Simulation summary

We ran r2SCAN on hexagonal LaCmBr₃Cl₃ (space group P6̄) (+3% uniaxial strain along [11-20]) and found that its largest single-site spin moment (m_max) is 6.540 μB.
We ran r2SCAN on tetragonal FeCuC₅N₆O (space group I4mm) (+1.6% biaxial strain in the (110) plane, other dimensions held) and found that its largest single-site spin moment (m_max) is 0.710 μB, its strain energy Es is 2.246 meV per atom and its average in-plane stress (tensile positive) is 1.440 GPa.